Calculated properties

r2SCAN on HSE06 geometries run on Si2N2O (space group Cmc21), (P_Si + B_Si) complex, charge -1, spin 1/2, about C1 symmetry, nucleus: N with 1 P at 1.73 Å and 2 Si at 1.73 to 1.74 Å, 1.73 Å from the atom with the most spin (remark: this charge is never the stable one) finished: quadrupole coupling eQVzz/h of ¹⁴N = -2.75 MHz, net spin on the atom (in its Voronoi cell) = 0.072 electrons